Simulation summary

Q: What does HSE06 on r2SCAN geometries give for an H atom (neighbours Zn at 1.72 Å (which has 4 O), In at 1.89 Å (4 O); nearest O at 2.49 and 2.52 Å) at interstitial H (charge 0; as H on metal; nearest metals Zn at 1.7 Å, In at 1.9 Å, In at 3.4 Å, In at 3.5 Å and Zn at 3.6 Å) in amorphous indium gallium zinc oxide with an atomic ratio of In:Ga:Zn = 3:1:1 (remark: a learned potential made the glass; the structure isn't a minimum in HSE06; this form is never the stable one in HSE06)?
A: The net s spin on the atom (in its PAW sphere) is 0.129 electrons.

Q: What does r2SCAN (VASP) give for Cd on Ga's site at the coherent twin boundary on (111) in GaP (F-43m) (a rotation twin, charge -1)?
A: The Bader charge of Cd (on the site nearest the fault plane) is 0.6 e, the shortest Cd-P distance (on the site nearest the fault plane) is 2.500 Å, the displacement of Cd off its site (on the site nearest the fault plane) is 0.01 Å, the Bader charge of Cd (far from the fault) is 0.6 e, the shortest Cd-P distance (far from the fault) is 2.495 Å and the displacement of Cd off its site (far from the fault) is 0.00 Å.

Q: What does HSE06 on r2SCAN geometries give for an In atom (bonded to 6 O; 2.89 Å from the defect) at interstitial H (charge -1; as H on metal; nearest metals Zn at 1.6 Å, In at 1.9 Å, Ga at 2.8 Å, In at 2.9 Å and In at 2.9 Å) in amorphous indium gallium zinc oxide with an atomic ratio of In:Ga:Zn = 1:2:1 (remark: such values missed their lab check, which had only other elements; a learned potential made the glass; usually not the lowest form at this charge)?
A: The quadrupole coupling C_Q of ¹¹⁵In is 305 MHz.

Task: estimate the r2SCAN+rVV10 result for BuSH adsorbed on bare β-Mo2N(001) (undissociated, 0.69 molecules/nm²) (remark: the surface is metastable, as it has a lower form; at best metastable, as a reacted form is lower in r2SCAN+rVV10).
Answer: shortest bond from adsorbate S to surface Mo 2.51 Å, largest change in S-C bond length on adsorption 0.024 Å and largest change in C-H bond length on adsorption 0.013 Å

Task: estimate the scalar-relativistic r2SCAN result for an isolated neutral Li–Br atom pair (energetically lowest electronic state obtained).
Answer: highest occupied orbital energy (1.4 Å apart) -6.06 eV, highest occupied orbital energy (1.5 Å apart) -6.38 eV, highest occupied orbital energy (1.6 Å apart) -6.59 eV and highest occupied orbital energy (1.8 Å apart) -6.41 eV

Q: What does r2SCAN give for an In atom (bonded to 5 O and 1 H; to 6 O without the defect; 1.94 Å from the defect) at an O vacancy holding one H (charge +1; as H on metal; the missing O was bonded to 1 In and 2 Ga; nearest metals Ga at 2.0 Å, In at 2.0 Å, Ga at 2.4 Å, Ga at 3.5 Å and Zn at 3.5 Å) in amorphous indium gallium zinc oxide with an atomic ratio of In:Ga:Zn = 2:3:1 (remark: such values missed their lab check, which had only other elements; a learned potential made the glass)?
A: The quadrupole coupling C_Q of ¹¹⁵In is 196 MHz and the field-gradient asymmetry η is 0.48.

Task: estimate the rev-vdW-DF2 with spin-orbit coupling result for single-layer BN stacked on polar single-layer Al₂Se₃ with the α-In₂Se₃ structure (√7×√7 on √3×√3 cells, rotated by 11°, the polar layer strained to fit, the polar layer's dipole towards BN, which lies on its fourfold side) (remark: not checked against measurements).
Answer: calculated band gap 1.6 eV

Q: What does r2SCAN ΔSCF on r2SCAN+rVV10 geometries give for an O atom (in C5MoO5; bonded to C, and to Mo of the surface; O-C 1.25 Å, O-surface Mo 2.17 Å) of reacted Mo(CO)6 (split into C5MoO5 (on Mo and O) and CO (on Mo)) on Mo(110), with half a layer of O in threefold hollows (2×1) (coverage 0.89 per nm²) (remark: not checked against measurements; other products may be lower)?
A: The core-level O 1s binding-energy shift (relative to O bonded to C in gaseous hexacarbonylmolybdenum, after adding the adsorbate-free surface's work function) is -3.77 eV, the initial-state part of the O 1s shift (relative to O bonded to C in gaseous hexacarbonylmolybdenum, after adding the adsorbate-free surface's work function) is -0.71 eV and the final-state (screening) part of the O 1s shift (relative to O bonded to C in gaseous hexacarbonylmolybdenum, after adding the adsorbate-free surface's work function) is -3.06 eV.

Task: estimate the HSE06 on r2SCAN geometries result for an O atom (bonded to 3 In; 3.46 Å from the defect) at interstitial H (charge -1; as a hydroxyl; nearest metals Zn at 2.5 Å, In at 2.5 Å, In at 2.6 Å, Zn at 2.6 Å and In at 3.6 Å) in InGaZnO₄ in a low-density amorphous state at 5.24 g/cm³ (remark: such values missed their lab check; a learned potential made the glass; metals trap two of the electrons, and in HSE06 such forms are almost never as stable as charge +1; includes a lasting rearrangement of the glass).
Answer: quadrupole coupling C_Q of ¹⁷O 6.06 MHz

Task: estimate the r2SCAN result for heavily arsenic-doped 4H-SiC (P6_3mc) with 0.781% silicon-site substitution (3.8×10²⁰ cm⁻³) (neutral dopant in a periodic supercell, quasi-cubic site with 4 C neighbors, undoped r2SCAN lattice parameters, 3m site symmetry, without SOC) (remark: the same calculation in HSE06 missed its lab check; another form is close in energy, and other methods may prefer it).
Answer: calculated change in the band gap (undoped host with as many electrons in jellium) -0.003 eV, optical effective mass (undoped host with as many electrons in jellium) 0.407 m_e and unscreened plasma energy (undoped host with as many electrons in jellium) 1.13 eV

Task: estimate the transition-state theory on r2SCAN+rVV10 result for the reaction [C2H3O2]* + AlMe3 → Me* + [C2H3O2]AlMe2* (AlMe3 = trimethylaluminium) at a full inhibitor layer of acetic acid (bound by AcOH → C2H3O2* + ½ H2; 7.4 per nm²) on clean W(110) surface (10 Pa gas pressure, 1.48 nm² cell) (remark: not checked against measurements; from a constrained structure, not a true saddle; the top may be a constrained point on the way into the layer; with estimated vibrations).
Answer: Arrhenius activation energy of the reaction from the adsorbed state (250 °C) 2.77 eV, log10 of the prefactor of the reaction from the adsorbed state in s⁻¹ (250 °C) 15.5, log10 of the rate constant of the reaction from the adsorbed state in s⁻¹ (250 °C) -11.2, log10 of the reverse rate constant in s⁻¹ (250 °C) 6.0 and log10 of the forward rate per site in s⁻¹, ignoring the reverse reaction (250 °C) -13.5

Task: estimate the DD-RSH-CAM result for an I-on-S substitution (IS) in 2H-MoS₂.
Answer: distance from the I atom to its nearest neighbour, Mo (charge 0) 2.73 Å, displacement of the I atom from the lattice site (charge 0) 0.41 Å, distance from the I atom to its nearest neighbour, Mo (charge -1) 2.82 Å and displacement of the I atom from the lattice site (charge -1) 0.45 Å